{"formula": "Cd₂Hg₂SeTe₃", "sg": "Amm2", "case": "neutral tellurium antisite on the cadmium site (next to 2 Se and 2 Te), 32-atom cell", "xc": "PBEsol+D3", "computed occupied-unoccupied gap [eV]": 0.000}
{"formula": "Mo₄SSe₂Te₅", "sg": "Cm", "case": "neutral vacancy on the molybdenum sublattice (site 3 of 4), 24-atom cell", "xc": "hybrid DFT (HSE06)", "computed occupied-unoccupied gap [eV]": 0.000}
{"formula": "ZnMn₂SnO₆", "sg": "R3", "case": "neutral vacancy on the manganese sublattice (site 1 of 2), 40-atom cell", "xc": "SCAN0", "computed occupied-unoccupied gap [eV]": 0.000, "total magnetic moment per cell [μ_B]": 25, "largest on-site spin moment [μ_B]": 4.291}
{"formula": "Ca₂CrNbO₆", "sg": "P2₁/c", "case": "neutral vacancy on the niobium sublattice, 40-atom cell", "xc": "SOGGA", "remark": "not the ground state", "computed occupied-unoccupied gap [eV]": 0.000}